DFT results

We ran DFT (PBEsol) on Ba3HfMn2O9 (space group P-3m1) (applied [0001]–[11-20] shear of +4.5%) and found that its magnetization M is 0.00 Bohr magnetons per atom.
We ran BEEF-vdW on La2NiO4 (space group I4/mmm) (applied [100]–[001] shear of +3.6%) (remark: not the ground state) and found that its magnetization M is 0.18 Bohr magnetons per atom.